We ran DFT-PBEsol on a H interstitial defect (H$_{i}$) in face-centered cubic Rh (in the lowest form on its migration path) (remark: this method missed its lab check) and found that its relaxation volume is 2.4 Å³.

When vanadium at the Al position in cubic NiAl (Pm$\bar{3}$m) is calculated with DFT-r2SCAN, the ΔV$_{rel}$, 216-site supercell is 1.0 Å³, the minimum interatomic distance between the defect atom and Ni is 2.44 Å and the Q$_{Bader}$(V), defect atom is 1.08 e.